First-principles data

the a-Al0.9Si0.1O0.94N0.4/4H-SiC insulator-semiconductor interface was studied in r²SCAN with hybrid band edges (remark: a learned potential made the glass; this method failed a lab check: barrier for electrons), where its electron barrier equals 0.923 eV.

CaGe0.5Sn0.5O3/lead titanate (substrate: LaAl0.5Ga0.5O3(001)) was studied in a dielectric-dependent hybrid+SOC (remark: this method failed a lab check: barrier for electrons), where its electron barrier from the first layer into the second equals -0.693 eV.

Within r²SCAN+rVV10, magnesium bromide (0001)/silicon (100), fit 4 is found to have a shortest distance across of 3.62 Å and an interface dipole of -0.410 eV.

Fm-3m PbF2(110) on P4/nmm BiOI(001) was studied in r²SCAN+rVV10 with HSE06 band edges, where its valence offset (film less substrate) equals -0.242 eV and its conduction offset (film less substrate) equals 3.18 eV.

Pm-3m ZrRu(100) on Pnma NiSi(011) was studied in r²SCAN+rVV10, where its work of separation equals 4.17 J/m², its shortest distance across equals 2.34 Å and its contact potential equals -0.658 eV.

The (331) surface of LuRu2Ga (Fm-3m) was studied in r2SCAN, where its work function equals 3.6 eV.

sodium hydride (100)/barium peroxide (001) was studied in r²SCAN+rVV10, where its work of separation equals 0.322 J/m², its shortest distance across equals 2.56 Å and its interface dipole equals 0.0927 eV.

Within r²SCAN+rVV10 with HSE06 band edges, calcium oxide (100) on magnesium tungstate (010) is found to have a valence offset (film less substrate) of 1.63 eV and a conduction offset (film less substrate) of 2.12 eV.

The (0001) surface of Hf6PtAlSb (P-6, No. 174) was studied in r2SCAN, where its surface energy equals 1.9 J/m².

Pd5B2 (100)/ZnPdF6 (01-12) was studied in r²SCAN+rVV10, where its shortest distance across equals 1.32 Å and its interface dipole equals -4.08 eV.

indium phosphate (001) on tungsten diselenide (0001) was studied in r²SCAN+rVV10 with HSE06 band edges, where its valence offset (film less substrate) equals -0.774 eV and its conduction offset (film less substrate) equals 2.34 eV.

lanthanum oxychloride (001)/praseodymium oxybromide (001) was studied in r²SCAN+rVV10, where its work of separation equals 0.591 J/m², its shortest distance across equals 3.29 Å and its interface dipole equals 0.0373 eV.